Simulation summary

Formula & System & Functional & Remark & Result \\
\hline
α-cristobalite SiO2(101) with 4.9 single silanols per nm² & band of the O-H stretch of OH bonded to Si (one mode per cell) at the reacting site before the step Hf-O-H* + TiCl4 → Hf-O-TiCl3* + HCl (earlier: HfCl4 binds at O-H and loses Cl as HCl, then H2O replaces the grafted group's Cl with OH, releasing HCl (three times)), 1.6 nm² cell & rev-vdW-DF2 & not checked against measurements & infrared intensity per cell for polarization perpendicular to the surface 6.5 km/mol \\
bare silicon (001) surface with a 2×1 reconstruction & band of the wag of BH2 bonded to C and Si (one mode per cell) at the reacting site after the step BH3(g) → BH2* + H* (at the two atoms of one dimer (bare Si and bare C)), lateral cell size 2.4 nm² & rev-vdW-DF2 & not checked against measurements; the product may have lower forms & infrared intensity per cell for polarization perpendicular to the surface 2.0 km/mol \\
β-Si$_3$N$_4$(0001) with NH$_2$ and NH coverages of 6.0 and 6.0 nm⁻² & band of the symmetric C-H stretch of CH2 bonded to two C (one mode per cell) at the reacting site after the step N-H* + Ru(EtCp)(dmpd) → N-Ru(EtCp)* + Hdmpd (dmpd = 2,4-dimethylpentadienyl), lateral cell size 1.5 nm² & r²SCAN+rVV10 & not checked against measurements; the product may have lower forms & infrared intensity per cell for polarization perpendicular to the surface 19 km/mol \\
aminated monoclinic HfO$_2$(001) with surface densities of 3.8 bridging NH$_2$/nm² and 3.8 bridging OH/nm² & band of the bend of OH bonded to two Hf (the higher in wavenumber of 2 such; 3 modes per cell) at the reacting site before the step N-H* + MoO2Cl2 → N-MoO2Cl* + HCl, lateral cell size 1.1 nm² & rev-vdW-DF2 & not checked against measurements & infrared intensity per cell for polarization perpendicular to the surface 1.2 km/mol \\
amorphous InGaZnO4 with 6.9 OH per nm² & band of the Al-O stretch of O bonded to Al and two Zn (mixed with the skeletal bend at Zn bonded to four O; one mode per cell) at the reacting site before the step O-H* + O-AlCl2* → (O)2AlCl* + HCl (earlier: AlCl3 monomer binds at O-H and loses Cl as HCl), 1.2 nm² cell & PBEsol & not checked against measurements; one small patch, and a learned potential made the glass; other bonds also changed, which the equation doesn't show; rough, from few k-points & infrared band strength per cell, summed over the two in-plane axes 380 km/mol \\
(0001)-oriented α-Al$_2$O$_3$ with a hydroxylated surface (15.3 bridging OH sites/nm²) & band of the Al-O stretch of OH bonded to two Al (mixed with the Al-O stretch of OH bonded to two Al and Ti; the lower in wavenumber of 2 such; one mode per cell) at the reacting site after the step O-SiMe3* + TiCl4 → O-TiCl3* + SiMe3Cl (earlier: SiMe3(NMe2) binds at O-H and loses NMe2 as HNMe2), lateral cell size 1.4 nm² & rev-vdW-DF2 & not checked against measurements; the product may have lower forms; less sure, as it couples to atoms that were held & infrared intensity per cell for polarization perpendicular to the surface 8.5 km/mol \\
uncovered (0001) face of ruthenium & band of the antisymmetric deformation of CH3 bonded to N (the lower in wavenumber of 2 such; 2 modes per cell) at the reacting site before the step NMe2* → MeN=CH2* + H* (earlier: NMe2 is adsorbed alone), lateral cell size 1.0 nm² & rev-vdW-DF2 & not checked against measurements & infrared intensity per cell for polarization perpendicular to the surface 0.0 km/mol \\
uncovered (110) face of molybdenum & band of the rock of CH3 bonded to Si (mixed with the rock of CH3 bonded to Mo and Si; the higher in wavenumber of 2 such; one mode per cell) at the reacting site after the step SiMe3(NMe2) → SiMe3* + NMe2*, lateral cell size 1.1 nm² & rev-vdW-DF2 & not checked against measurements; the product may have lower forms & infrared intensity per cell for polarization perpendicular to the surface 0.1 km/mol \\
zinc-blende ZnS(110), with one H2S for each top Zn, a third of them split into SH and H & band of the S-H stretch of hydrogen-bonded SH2 bonded to Zn (the lower in wavenumber of 2 such; one mode per cell) at the reacting site before the step S-H* + MoO2Cl2 → S-MoO2Cl* + HCl, 1.2 nm² cell & PBEsol & not checked against measurements & infrared intensity per cell for polarization perpendicular to the surface 53 km/mol \\
bare germanium (001) surface with a 2×1 reconstruction & band of the rock of PH2 bonded to Ge (one mode per cell) at the reacting site after the step PH3(g) → PH2* + H* (at the two atoms of one dimer (bare Ge and bare Ge)), lateral cell size 2.6 nm² & PBEsol & not checked against measurements; the product may have lower forms; rough, from few k-points & infrared band strength per cell, summed over the two in-plane axes 130 km/mol \\